DFT results

Task: estimate the ωB97M-V/C-PCM//B3LYP-D4 result for the aqueous cleavage of the Ta-O bond of TaO(OH)2-OTaO(OH)2 (a cluster model of Ta2O5) by water (3 further explicit waters, in pure water, hydrolysis) (remark: this method missed its lab check; includes the metal's uptake of water; the metal may hold too few waters; forms with a further bridge, which can be much lower, were left out).
Answer: G_rel of the reactant complex (RC) at 25 °C, with the infinitely separated reactants set to zero -144.1 kJ/mol and ΔG(TS) relative to separated reactants (Ta–O bond breaking, H transfer, 25 °C) -75.4 kJ/mol